Simulation summary

We ran r2SCAN meta-GGA on Au$_{2}$CaGe (space group Pnma) and found that its theoretical E$_{g}$^SOC is 0.00 eV.